When ordered Ge<sub>0.5</sub>Si<sub>0.5</sub>O<sub>2</sub> in F-43m, #216 is calculated with r²SCAN, the Poisson's ratio ν<sub>H</sub> in the Hill approximation is 0.358, the longitudinal sound speed in the polycrystalline material is 9.024 km/s, the polycrystalline transverse sound velocity is 4.239 km/s and the Debye temperature from elastic constants is 535.2 K. When BaO<sub>3</sub>Ta in Pm-3m, #221 is calculated with r²SCAN, the Poisson's ratio ν<sub>H</sub> in the Hill approximation is 0.287, the longitudinal sound speed in the polycrystalline material is 6.064 km/s, the polycrystalline transverse sound velocity is 3.312 km/s and the Debye temperature from elastic constants is 459.1 K.